Formula  Symmetry  Case  Theory  Remark  EA [eV]  expt.
CuPt-ordered Ga2PAs (11-20) surface  R3m  5.9 Å film  r2SCAN meta-GGA  -  4.85  -
alpha-quartz germanium dioxide (0001) surface  P3221  7.6 Å film  TPSS  -  5.14  -
CsInI2  P-3m1  (10-10) surface, 4.5 Å film  r2SCAN meta-GGA  -  2.73  -
Janus SnSSe  P3m1  sheet, 2 layers  DFT-LDA  doubtful  5.28  -
orthorhombic Ag2S (silver sulfide)  Cmcm  (010) surface, 10.4 Å film  DFT (PBEsol)  -  4.62  Ag2S (P21/c): electron affinity = 3.66 eV
trigonal Hg2SSe (11-20) surface  P3m1  8.5 Å film  DFT (PBEsol)  -  4.71  -
rhombohedral AgGaNBr (11-20) surface  R3m  10.0 Å film  r2SCAN meta-GGA  -  5.55  -
titanium dioxide(B)  C2/m  (100) surface, 11.8 Å film  DFT (PBE)  -  4.66  TiO2 (phase not stated): electron affinity = 4.1 eV
4H-gallium selenide  -  sheet, 2 layers  HSE06@PBE  -  3.51  GaSe (phase not stated): electron affinity = 3.35 eV
monoclinic Cd3ZnS2Se2 (010) surface  Cm  8.3 Å film  DFT-LDA  -  4.15  -
trigonal In3P2Sb (11-20) surface  P3m1  4.3 Å film  revPBE  -  3.27  -
orthorhombic Ga2AlAs3 (100) surface  Imm2  10.2 Å film  PBE0@PBE  -  3.60  -